Simulation summary

1. WMoSe2S2 (P-3m1), 600 K: r2SCAN+rVV10 median speed (heat carriers along the best direction) 2.5 km/s, median lifetime (heat carriers along the best direction) 26 ps
2. MgMn3O7 (R-3), 300 K: r2SCAN+U median speed (heat carriers along the worst direction) 3.7 km/s, median lifetime (heat carriers along the worst direction) 62 ps
3. tolbachite (cupric chloride), 300 K: r2SCAN+rVV10 median speed (heat carriers along the worst direction) 1.1 km/s, median lifetime (heat carriers along the worst direction) 13 ps
4. BaMn(BO3)2 (R-3), 600 K: r2SCAN+U median speed (heat carriers along the best direction) 2.6 km/s, median lifetime (heat carriers along the best direction) 3.3 ps
5. BaRh(PO4)2 (C2/m), 600 K: r²SCAN median speed (heat carriers along the worst direction) 1.6 km/s, median lifetime (heat carriers along the worst direction) 1.2 ps
6. Ca2ScAlS5 (Cmc21), at 300 K: r²SCAN median speed (heat carriers along the best direction) 1.9 km/s, median lifetime (heat carriers along the best direction) 2.5 ps
7. ε-indium(II) selenide (P-6m2), 600 K: r2SCAN+rVV10 median speed (heat carriers along the best direction) 1.3 km/s, median lifetime (heat carriers along the best direction) 18 ps
8. alpha-bismuth triselenide, 300 K: r2SCAN+rVV10 median speed (heat carriers along the worst direction) 0.99 km/s, median lifetime (heat carriers along the worst direction) 71 ps
9. copper(II) selenate (P2_1/m), 300 K: r²SCAN median speed (heat carriers along the best direction) 2.5 km/s, median lifetime (heat carriers along the best direction) 5.8 ps
10. SrCuScSe2S (Cmcm), 300 K: r²SCAN median speed (heat carriers along the best direction) 1.8 km/s, median lifetime (heat carriers along the best direction) 7.0 ps
11. PdSiS3 (C2/m), 300 K: r2SCAN+rVV10 median speed (heat carriers along the best direction) 3.2 km/s, median lifetime (heat carriers along the best direction) 18 ps
12. thorium nitride iodide (P4/nmm), 600 K: r2SCAN+rVV10 median speed (heat carriers along the best direction) 1.9 km/s, median lifetime (heat carriers along the best direction) 6.6 ps
13. La2PtO4 (Cmce), 300 K: r²SCAN median speed (heat carriers along the best direction) 2.1 km/s, median lifetime (heat carriers along the best direction) 9.9 ps
14. ilmenite-type lithium metaarsenate (R-3), 300 K: r²SCAN median speed (heat carriers along the worst direction) 2.8 km/s, median lifetime (heat carriers along the worst direction) 14 ps
15. nickel(II) metaphosphate (C2/c), 300 K: r2SCAN+U median speed (heat carriers along the best direction) 3.1 km/s, median lifetime (heat carriers along the best direction) 2.7 ps
16. CrP2S6 (R3), 600 K: r2SCAN+rVV10 median speed (heat carriers along the best direction) 2.5 km/s, median lifetime (heat carriers along the best direction) 6.9 ps
17. lanthanum pentaphosphide (P2_1/m), 600 K: r²SCAN median speed (heat carriers along the best direction) 1.9 km/s, median lifetime (heat carriers along the best direction) 2.8 ps
18. ZnCo3O7 (R-3), 600 K: r2SCAN+U median speed (heat carriers along the worst direction) 3.1 km/s, median lifetime (heat carriers along the worst direction) 25 ps
19. graphite (C) (P63/mmc), at 600 K: r2SCAN+rVV10 median speed (heat carriers along the worst direction) 2.3 km/s, median lifetime (heat carriers along the worst direction) 5.9 ps
20. RbBe2PH2 (Cmcm), 300 K: r²SCAN median speed (heat carriers along the best direction) 3.9 km/s, median lifetime (heat carriers along the best direction) 2.5 ps
21. YScO2Se (P2_1/m), 600 K: r²SCAN median speed (heat carriers along the worst direction) 2.1 km/s, median lifetime (heat carriers along the worst direction) 6.6 ps
22. ZnZrNb2O8 (P2), 300 K: r²SCAN median speed (heat carriers along the best direction) 2.3 km/s, median lifetime (heat carriers along the best direction) 4.0 ps
23. CrMoSe4 (P-6m2), 300 K: r2SCAN+rVV10 median speed (heat carriers along the worst direction) 1.1 km/s, median lifetime (heat carriers along the worst direction) 75 ps
24. beta-GaS (P63/mmc), at 300 K: r2SCAN+rVV10 median speed (heat carriers along the worst direction) 1.5 km/s, median lifetime (heat carriers along the worst direction) 73 ps
25. HgGa4P4Se (R3m), 600 K: r²SCAN median speed (heat carriers along the worst direction) 1.7 km/s, median lifetime (heat carriers along the worst direction) 5.1 ps
26. CuAl2AsSe2 (I-4m2), 300 K: r²SCAN median speed (heat carriers along the best direction) 2.1 km/s, median lifetime (heat carriers along the best direction) 28 ps
27. Y4O4S3 (Amm2), 600 K: r²SCAN median speed (heat carriers along the best direction) 2.2 km/s, median lifetime (heat carriers along the best direction) 2.2 ps
28. CuAlP2S6 (R3), at 600 K: r2SCAN+rVV10 median speed (heat carriers along the worst direction) 1.8 km/s, median lifetime (heat carriers along the worst direction) 8.9 ps
29. CdI2-type silicon(IV) sulfide (P-3m1), 300 K: r2SCAN+rVV10 median speed (heat carriers along the best direction) 3.9 km/s, median lifetime (heat carriers along the best direction) 5.4 ps
30. Li3Al(BO3)2 (P-1), 600 K: r²SCAN median speed (heat carriers along the best direction) 3.3 km/s, median lifetime (heat carriers along the best direction) 2.3 ps
31. Co2Mn3O8 (Pmn2_1), 300 K: r2SCAN+U median speed (heat carriers along the worst direction) 3.0 km/s, median lifetime (heat carriers along the worst direction) 23 ps
32. AlSiAsSe (P3m1), 600 K: r2SCAN+rVV10 median speed (heat carriers along the best direction) 2.3 km/s, median lifetime (heat carriers along the best direction) 18 ps